Calculated properties

* Ge3SbTe4I in P3m1, gap: own, wavelength: 589, thickness: 500: r2SCAN+rVV10 with independent particles and r2SCAN+rVV10's gap, where absorption reaches 1 per μm (remark: by direct transitions alone, 0.03 eV above the indirect gap) photon energy at α = 1 × 10⁴ cm⁻¹ 0.25 eV
* rhombohedral PbZrO3 in R3c: DD-r2SCANH with spin-orbit coupling computed electronic band gap 4.4 eV
* K3PdF5 in P4/mbm: r2SCAN+rVV10 volume 17 Å^3/atom
* LiPb2Br5 in I4/mcm: DD-r2SCANH with spin-orbit coupling computed electronic band gap 4.3 eV
* NbHTe2 in R3m: r2SCAN+rVV10, averaged at 300 K ⟨mh*⟩ 0.61 m0
* Sn2(BO3)Br in P321, gap: HSE06, wavelength: 589, thickness: 500: r2SCAN+rVV10 computed Kane energy EP of the lowest direct interband transition 1.53 eV
* Au4Zn3Bi2 in I4/mmm: r2SCAN+rVV10 heat of formation -0.1 eV per atom
* K2BaCu3As3 in R-3c: r2SCAN+rVV10 volume 24 Å^3/atom